Within r²SCAN+rVV10, P4/mmm TiAl(101) on Cmc21 Si2N2O(100) is found to have a minimum distance across the interface d_min of 1.87 Å.

Within r²SCAN+rVV10, a film of fcc Al(110) on trirutile Bi₂MgO₆(110) is found to have a minimum distance across the interface d_min of 1.69 Å and an interface dipole potential of -2.71 eV.

Within r²SCAN+rVV10, R-3m PdCoO2(01-12) on P63cm YInO3(11-20) is found to have a minimum distance across the interface d_min of 2.02 Å and an interface dipole potential of 1.02 eV.

Within r²SCAN+rVV10, P42/mnm RuO2(100) on Fm-3m PbPo(100) is found to have a minimum distance across the interface d_min of 2.26 Å and an interface dipole potential of 1.44 eV.

a film of rhombohedral Sb(0001) on cubic La₂O₃(110) was studied in r²SCAN+rVV10, where its minimum distance across the interface d_min equals 1.98 Å and its interface dipole potential equals 1.84 eV.

a film of orthorhombic YSi(001) on perovskite YScO₃(001) was studied in r²SCAN+rVV10, where its minimum distance across the interface d_min equals 1.84 Å and its interface dipole potential equals 0.429 eV.

a film of WC-type MoP(10-11) on rhombohedral Al₂O₃(0001) was studied in r²SCAN+rVV10, where its minimum distance across the interface d_min equals 2.40 Å and its interface dipole potential equals 0.440 eV.

Within r²SCAN+rVV10, a film of cubic ScSb(100) on tetragonal BaMoO₄(001), coincidence cell 2 is found to have a minimum distance across the interface d_min of 2.07 Å and an interface dipole potential of 1.03 eV.

Within r²SCAN+rVV10, Pbcn FeAl3Si2(001) on I41/amd Mg2NF(001) is found to have a minimum distance across the interface d_min of 1.93 Å and an interface dipole potential of 2.95 eV.

Within r²SCAN+rVV10, a film of tetragonal ZnGa₂Te₄(100) on cubic InP(100) is found to have a minimum distance across the interface d_min of 2.28 Å.

a film of monoclinic NbAs₂(20-1) on cubic CdTe(110) was studied in r²SCAN+rVV10, where its minimum distance across the interface d_min equals 2.62 Å and its interface dipole potential equals 0.732 eV.

Within r²SCAN+rVV10, I-4 Ni3P(110) on P-3m1 BaMg2Bi2(0001) is found to have a minimum distance across the interface d_min of 2.46 Å and an interface dipole potential of 1.46 eV.

P6/mmm SrAg5(10-10) on P-3m1 Pr2O2S(0001) was studied in r²SCAN+rVV10, where its minimum distance across the interface d_min equals 2.45 Å and its interface dipole potential equals 0.701 eV.

a film of rhombohedral Pt₃Te₄(0001) on orthorhombic GeS(100) was studied in r²SCAN+rVV10, where its minimum distance across the interface d_min equals 3.28 Å and its interface dipole potential equals 0.0766 eV.

Within r²SCAN+rVV10, a film of tetragonal WSi₂(001) on tetragonal MgF₂(100) is found to have a minimum distance across the interface d_min of 1.82 Å and an interface dipole potential of 0.0853 eV.

Fm-3m Pb(110) on Fddd SrN6(011) was studied in r²SCAN+rVV10, where its minimum distance across the interface d_min equals 2.88 Å and its interface dipole potential equals 0.221 eV.